Calculated properties

Q: What does ωB97M-V/SMD//B3LYP-D4 give for the first saddle point for HF$_{2}$⁻-driven W-O bond cleavage in WO$_{2}$(OH)-OWO$_{2}$OH, a cluster model for WO$_{3}$, with the NH$_{4}$⁺ cation, in aqueous solution (3 further explicit waters, etchant at 1 mol/L, its parts already together, a path on which the metal first binds the new group; at this point: W-F forms and H transfer)?
A: The Wiberg bond index (WBI) for the W-O bond to the departing group is 0.82, the central W atomic charge (IAO) is 2.08 e, the IAO partial charge of the leaving oxygen atom is -0.83 e and the Wiberg bond index (WBI) for the incipient W–F bond is 0.05.